Within SevenNet-0 (machine-learned potential), orthorhombic Ni₄PtCo₄Fe₃ in No. 25 is found to have a bulk modulus B of 162 GPa.